DFT results

compound  case  method  remark  energy relative to the bulk rutile (P42/mnm) phase and free NH3 and H2O at 0 K [meV per cation]  energy of the parent bulk crystal relative to bulk rutile (P42/mnm) [meV per cation]
a free-standing (100) film of 6 cation layers cut from brookite (Pbca) TiO2  indexed on a 9.2 × 5.4 × 5.1 Å cell, with 1 × (3 O replaced by 2 N) on each face per 28 Å² cell  HSE06 on r²SCAN+rVV10 geometries  not checked against measurements; these methods wrongly put other TiO2 phases below rutile  987.1  -41.7